Hf3SSe4Te (P3m1), +0.5% uniaxial strain along [11-20]
functional: LAK
DOS within ~0.2 eV of E$_F$: 0.138 states/eV per atom

orthorhombic W$_2$SiGe (Cmmm)
functional: r2SCAN meta-GGA
DOS within ~0.2 eV of E$_F$: 0.618 states/eV per atom
mean magnitude of the group velocity on the Fermi surface: 6.927 10⁵ m/s

rhombohedral Y$_2$ZnNi$_3$ (R$\bar{3}$m)
functional: vdW-DF-C09
DOS within ~0.2 eV of E$_F$: 0.695 states/eV per atom

tetragonal Ta$_2$Ru$_3$In (P4/mmm)
functional: HSE06 hybrid DFT
DOS within ~0.2 eV of E$_F$: 0.439 states/eV per atom

tetragonal WTa$_2$Pt (P4/mmm)
functional: DFT-LDA
DOS within ~0.2 eV of E$_F$: 0.786 states/eV per atom
mean magnitude of the group velocity on the Fermi surface: 4.119 10⁵ m/s
Hill shear modulus: 88.25 GPa
Hill Young's modulus E$_H$: 239.5 GPa
second-order elastic constant C$_{11}$: 396.1 GPa
second-order elastic constant C$_{12}$: 184.0 GPa

cubic HfPtNiGa (F$\bar{4}$3m)
functional: HSE06 hybrid DFT
DOS within ~0.2 eV of E$_F$: 0.450 states/eV per atom
mean magnitude of the group velocity on the Fermi surface: 5.406 10⁵ m/s

rhombohedral Ti$_2$InN (R3m)
functional: r2SCAN meta-GGA
DOS within ~0.2 eV of E$_F$: 0.554 states/eV per atom
mean magnitude of the group velocity on the Fermi surface: 2.869 10⁵ m/s
Drude plasma energy ħω_p averaged over directions: 3.388 eV
free-carrier plasma energy in the ab plane: 3.745 eV
Drude plasma energy ħω_p along the c axis: 2.529 eV
mean ρ$_0$ × λ over crystal directions: 16.08 10⁻¹⁶ Ω m²

LaYAgZn (P4mm)
functional: SCAN+rVV10
remark: doubtful: the cell isn't fully relaxed
DOS within ~0.2 eV of E$_F$: 0.830 states/eV per atom
mean magnitude of the group velocity on the Fermi surface: 3.219 10⁵ m/s

hexagonal VRuNi (P$\bar{6}$m2)
functional: DFT-LDA
DOS within ~0.2 eV of E$_F$: 0.982 states/eV per atom
mean magnitude of the group velocity on the Fermi surface: 2.908 10⁵ m/s

orthorhombic Mo$_3$Nb (Cmcm)
functional: r2SCAN-L
DOS within ~0.2 eV of E$_F$: 0.483 states/eV per atom

cubic TiPtAl$_2$ (Fm$\bar{3}$m)
functional: WC
DOS within ~0.2 eV of E$_F$: 0.681 states/eV per atom
mean magnitude of the group velocity on the Fermi surface: 2.846 10⁵ m/s
spin polarization around the Fermi energy: 67.71 %
maximum atom-resolved spin moment: 1.423 μB

tetragonal Nb$_8$Hf (I4/mmm)
functional: SCAN+rVV10
DOS within ~0.2 eV of E$_F$: 1.430 states/eV per atom

cubic AlTe (aluminum monotelluride) (Fm$\bar{3}$m), uniaxial [001] strain of -0.75%
functional: SCAN
DOS within ~0.2 eV of E$_F$: 0.418 states/eV per atom
mean magnitude of the group velocity on the Fermi surface: 10.40 10⁵ m/s
strain-induced change in total energy: 0.377 meV atom⁻¹
uniaxial stress (tension positive): -0.732 GPa

orthorhombic YGe$_3$ (Cmcm), uniaxial [010] strain of +1%
functional: GGA-PBEsol
DOS within ~0.2 eV of E$_F$: 0.306 states/eV per atom
strain-induced change in total energy: 0.761 meV atom⁻¹
uniaxial stress (tension positive): 1.219 GPa

rhombohedral Ti$_2$NiAl$_3$ (R$\bar{3}$m)
functional: r2SCAN meta-GGA
remark: doubtful: a missing or small moment may come from starting with too little spin, or none
DOS within ~0.2 eV of E$_F$: 0.925 states/eV per atom

S1 Se1 Te2 Ti2 (#156), biaxially strained by -1.2% in the (0001) plane
functional: OFR2
DOS within ~0.2 eV of E$_F$: 0.427 states/eV per atom

tetragonal BaAgGaSn$_2$ (I$\bar{4}$m2)
functional: SCAN+rVV10
DOS within ~0.2 eV of E$_F$: 0.298 states/eV per atom

tetragonal Mg$_6$SnAl (P4/mmm)
functional: r2SCAN meta-GGA
remark: doubtful: the k-mesh, or the interpolation on it, may be too coarse
DOS within ~0.2 eV of E$_F$: 0.395 states/eV per atom

tetragonal TiAl$_4$ (I4/m)
functional: LDA (VWN)
DOS within ~0.2 eV of E$_F$: 0.656 states/eV per atom

V2Se3 (R-3c)
functional: PBEsol+SOC
remark: not the ground state; doubtful
DOS within ~0.2 eV of E$_F$: 0.833 states/eV per atom

cubic ScZrRuIr (F$\bar{4}$3m)
functional: sX-LDA
DOS within ~0.2 eV of E$_F$: 0.217 states/eV per atom

hexagonal BaCdPb (P6$_3$/mmc)
functional: r2SCAN+SOC
DOS within ~0.2 eV of E$_F$: 0.116 states/eV per atom

orthorhombic MoTi$_3$Si$_4$ (Pmm2)
functional: DFT-LDA
DOS within ~0.2 eV of E$_F$: 0.532 states/eV per atom

rhombohedral Ba$_2$CoAl (R3m)
functional: r2SCAN+rVV10
DOS within ~0.2 eV of E$_F$: 1.120 states/eV per atom
mean magnitude of the group velocity on the Fermi surface: 2.048 10⁵ m/s